Formula & Case & Theory & Remark & Result \\
\hline
a free-standing (201) film of 3 cation layers cut from antipolar orthorhombic (Pbca) ZrO2 & indexed on a 10.1 × 5.3 × 5.1 Å cell, bare & LDA on r2SCAN+rVV10 geometries & not checked against measurements; the film left that phase as it relaxed, and what it became depends on the search & surface excess energy per unit area relative to the parent crystal, averaged over both sides 1.550 J/m^2; energy with respect to the bulk monoclinic (P21/c) phase 1240.9 meV per cation; magnitude of the vacuum-level step across the film 0.00 eV \\
a free-standing (001) film of 4 cation layers cut from tetragonal (P42/nmc) HfO2 & indexed on a 3.6 × 3.6 × 5.2 Å cell, with 2 × (O replaced by 2 F) on each face per 25 Å² cell & one-shot HSE06 on r2SCAN+rVV10 orbitals and geometries & not checked against measurements; the film left that phase as it relaxed, and what it became depends on the search & surface excess energy per unit area, averaged over the top and bottom surfaces and referenced to the crystal and free HF and H2O at 0 K -1.258 J/m^2; total energy referenced to the monoclinic (P21/c) bulk crystal and isolated HF and H2O at T = 0 K -343.5 meV per cation; E(products) − E(reactants) per O replaced by 2 F when the clean slab reacts with HF and liberates H2O -2.047 eV \\
freestanding (001)-oriented Hf0.5Zr0.5O2 thin film 6 cation layers thick, cut from the ferroelectric orthorhombic Pca2_1 phase & polar axis along c, alternating Hf/Zr layers, uptake of 2 H2O per 26 Å² on each face, face polarity labels taken from the as-cut slab & PBEsol on r2SCAN+rVV10 geometries & not checked against measurements; the film left that phase as it relaxed, and what it became depends on the search & surface excess energy per unit area relative to the parent crystal and gaseous H2O at 0 K, averaged over both sides -0.339 J/m^2; formation energy relative to monoclinic P21/c bulk and gas-phase H2O at 0 K -37.4 meV per cation \\
unsupported (0001) nanosheet of 6 cation layers taken from the wurtzite polymorph of AlN (P6_3mc) & (2×2) cell, NH2⁻(ads) on the (+) face, H⁺(ads) on the (−) face, 2 of each per 33 Å² & LDA on r2SCAN+rVV10 geometries & not checked against measurements; unsure, as the film's gap is nearly or fully closed in r2SCAN+rVV10; includes the effect of the field from its faces' net charge & surface excess energy per unit area relative to the parent crystal and gaseous NH3 at 0 K, averaged over both sides 1.201 J/m^2; excess energy over bulk wurtzite (space group P63mc) and isolated NH3 at 0 K 208.1 meV per cation; reaction energy relative to the bare film per pair of charges added to the surfaces, with uptake of NH3 (negative if favorable) -5.221 eV \\